| Compound | Space group | Theory | Bulk modulus [GPa] |
|---|---|---|---|
| MnCoNi₂Be₂ | P4mm | r2SCAN | 166 |
| CaMg₃VO₅ | R3m | r2SCAN+U | 156 |
| Ti₅Fe₂C₅Sb | P4/mmm | PBEsol | 226 |
| CrSeI | Pmmn | r2SCAN+rVV10 | 28 |